- hexagonal Ni7Si4 (P-6m2, No. 187), copper incorporated on the nickel sublattice (Cu_{Ni}) (next to 3 Si), 1 out of 21: DFT-PBEsol average DOS within approximately ±0.4 eV of the Fermi level 0.479 states/eV per atom
- trigonal AsBi7Se4 (P3m1, No. 156), neutral arsenic-on-bismuth antisite (As_{Bi}) (site 2 of 7), simulation box of 36 atoms: DFT-PBE (remark: doubtful) average DOS within approximately ±0.4 eV of the Fermi level 0.453 states/eV per atom